Compound & Symmetry & Method & Calculated density [g cm⁻³] & Average nearest-neighbour interatomic distance [angstrom] & Cell length a [angstrom] & c [angstrom] & Average nearest-neighbor distance at the 3-coordinate Lu site [angstrom] \\
\hline
LuSeF & P63/mmc & r²SCAN & 8.640 & 2.508 & 3.915 & 7.905 & 2.260 \\